First-principles data

HSE06 on r²SCAN geometries predicts that an O atom (bonded to 4 In at 2.13 to 2.35 Å) in amorphous In-Ga-Zn oxide (In:Ga:Zn = 3:1:1) (defect-free, quenched sample 8) (remark: such values missed their lab check; a learned potential made the glass) has a quadrupole coupling C_Q of ¹⁷O of 2.77 MHz.
PBEsol on HSE06 geometries predicts that interstitial H (charge -1; 0.5 Å into the amorphous SiO2 from the interface; nearest its centre are H at 0.0 Å, Hf at 1.8 Å and O at 2.6 Å) in a stack of bilayer of a-Hf$_{0.5}$Zr$_{0.5}$O$_{2}$ on top of a-SiO$_{2}$ (remark: atoms' shifts narrowly missed their lab check; one small model of the interface; includes a wider rearrangement of the stack) has an initial-state O 1s binding-energy shift caused by the defect (one atom 2.9 Å from the defect's centre, the 3rd highest in value of 3 sorts there) of -0.23 eV, an initial-state O 1s binding-energy shift caused by the defect (one atom 2.9 Å from the defect's centre, the 2nd highest in value of 3 sorts there) of -0.13 eV, an initial-state O 1s binding-energy shift caused by the defect (one atom 2.9 Å from the defect's centre, the highest in value of 3 sorts there) of 0.61 eV, an initial-state Si 2p binding-energy shift caused by the defect (one atom 3.1 Å from the defect's centre) of -0.31 eV, an initial-state O 1s binding-energy shift caused by the defect (mean over 2 atoms 3.2 Å from the defect's centre) of -0.19 eV and an initial-state Si 2p binding-energy shift caused by the defect (one atom 3.3 Å from the defect's centre) of 0.35 eV.
LAK on r²SCAN geometries gives an O atom (bonded to 1 In, 1 Ga and 2 Zn; 3.31 Å from the defect) at interstitial H (charge -1; as a hydroxyl; nearest metals Ga at 2.3 Å, Zn at 2.4 Å, In at 2.7 Å, Zn at 2.8 Å and In at 2.9 Å) in amorphous In-Ga-Zn oxide (In:Ga:Zn = 5:1:3) (remark: such values missed their lab check; a learned potential made the glass; it may ionize in a larger cell; metals trap two of the electrons, and in HSE06 such forms are almost never as stable as charge +1; includes a lasting rearrangement of the glass) a quadrupole coupling C_Q of ¹⁷O of 1.28 MHz.
r²SCAN+rVV10//rev-vdW-DF2 gives SiHCl$_{3}$* → SiHCl$_{2}$* + Cl* on Co/Si-terminated CoSi(100) with 1.9 EtCp/nm² preadsorbed (in-plane cell area 1.56 nm²) (remark: not checked against measurements; it may split as it lands; the slab's lower magnetic state isn't used) a reaction energy (each species adsorbed separately) of -1.34 eV.